aqueous [Sc(C6H4O2)2(H2O)2]⁻, distorted octahedral, singlet, ligand bound by 4 phenolic O; ligand, in any protonation state: catecholate
functional: ωB97M-V/SMD//B3LYP-D4 with no outer waters
lowest Wiberg bond order from Sc to the ligand's phenolic O: 0.49
highest Wiberg bond order from Sc to the ligand's phenolic O: 0.56
Wiberg bond index (WBI) of the Sc–water bond: 0.28